Simulation summary

cubic Rh [Fm3̄m, No. 225], substitutional Os on the Rh site at the 1/2⟨110⟩ edge dislocation, 1/2⟨110⟩(111) slip system, dislocation line along ⟨112⟩, one defect every 9.3 Å along the dislocation
functional: RPBE on PBEsol geometries
remark: the same calculation in r2SCAN missed its lab check in other metals
Eb to the dislocation, positive if attractive: 0.00 eV

GaAs [F-43m], interstitial Cu at the As core of the Lomer edge dislocation, Burgers vector 1/2⟨110⟩, line along ⟨110⟩, glide plane (001), core structure: 5/7 ring, one defect per 16.0 Å of line
functional: dielectric-dependent r2SCAN hybrid on r2SCAN geometries
remark: the same calculation in r2SCAN missed its lab check in Si; includes the potential of a charged line, which depends on the cell; the crystal between the cell's cores is strongly sheared
binding energy to the dislocation, positive if they attract, Fermi level 47% of the way up the gap, charge -1 at the core and +1 in the bulk: 0.36 eV

cubic Si [Fd3̄m, No. 227], Si vacancy in the core of an undissociated 60° dislocation, Burgers vector 1/2⟨110⟩, line along ⟨110⟩, glide plane (111), core structure: glide set, with a 5/7 ring and its core atoms paired along the line, one defect per 15.4 Å of line
functional: dielectric-dependent r2SCAN hybrid on r2SCAN geometries
remark: the same calculation in r2SCAN missed its lab check
defect–dislocation interaction energy at defect charge q = 0, with attraction counted as positive: 3.59 eV

Co [P63/mmc], Si on Co's site at the prismatic ⟨a⟩ edge dislocation, Burgers vector 1/3⟨11-20⟩, line along [0001], glide plane (1-100), one defect per 8.2 Å of line
functional: RPBE
remark: the same calculation in r2SCAN missed its lab check in other metals
Eb to the dislocation, positive if attractive: 0.25 eV